r2SCAN+rVV10 gives MeSH adsorbed on bare TiN(100) (adsorbed as the whole molecule, 0.86 per square nanometre) a shortest bond from adsorbate S to surface Ti of 2.66 Å, a largest change in S-H bond length on adsorption of 0.006 Å, a largest change in C-H bond length on adsorption of 0.004 Å and a largest change in S-C bond length on adsorption of 0.001 Å.
optB88-vdW gives H2S on clean C54-TiSi2(001) (adsorbed as the whole molecule, 0.64 per square nanometre) (remark: the thin slab distorts; the surface is metastable, as it has a lower form; at best metastable, as a reacted form is lower in r2SCAN+rVV10) a shortest bond from adsorbate S to surface Ti of 2.61 Å.